Within r2SCAN+rVV10, from the Fermi surface, LiSb4Te7 (space group P-3m1) is found to have an average Drude plasma frequency of 1.70 eV.